DFT results

1. 2H-AlN, (11-20) face, film 9.3 angstroms in thickness: r²SCAN (remark: doubtful: it includes the strain energy of another functional's geometry) surface energy 2.5 J/m^2
2. rutile GeO2, (001) face, film 4.3 angstroms in thickness: PBE (remark: doubtful: it includes the strain energy of another functional's geometry) surface energy 2.0 J/m^2
3. ruthenium cobalt silicide RuCoSi2 (P4/mmm, tetragonal), (110) face, film 6.2 angstroms in thickness: PET-OMat-S (machine-learned potential) surface energy 1.1 J/m^2
4. InAlS3 (P63/mmc), (10-10) surface, 6.8 Å film: PET-OMAD-S (machine-learned potential) surface energy 0.2 J/m^2
5. Ca3BN3 (P4/mmm), (110) surface, 10.1 Å film: PBE surface energy 0.6 J/m^2
6. vacancy-ordered double perovskite Cs2SnBr6 (Fm-3m, cubic), (111) face, film 6.2 angstroms in thickness: vdW-DF-cx (remark: doubtful: it includes the strain energy of another functional's geometry) surface energy 0.2 J/m^2
7. MgZnSe2 (R3m), (11-20) surface, 4.1 Å film: r²SCAN surface energy 0.4 J/m^2
8. corundum-type In2O3 (R-3c), (0001) surface, 4.8 Å film: SevenNet-l3i5+D3(BJ) (machine-learned potential) surface energy 1.3 J/m^2
9. WMo4 (C2/m), (100) surface, 6.5 Å film: EAM (force field) surface energy 2.5 J/m^2
10. manganese niobium arsenide MnNbAs2 (P-3m1, trigonal), (11-20) face, film 5.1 angstroms in thickness: PBEsol surface energy 1.6 J/m^2
11. hafnium titanium vanadium nitride HfTiVN3 (P3m1, trigonal), (11-20) face, film 4.6 angstroms in thickness: PET-OMat-S (machine-learned potential) surface energy 2.5 J/m^2
12. strontium cobalt arsenide SrCo2As2 (I4/mmm, tetragonal), (101) face, film 3.8 angstroms in thickness: r²SCAN (remark: doubtful: it includes the strain energy of another functional's geometry) surface energy 0.9 J/m^2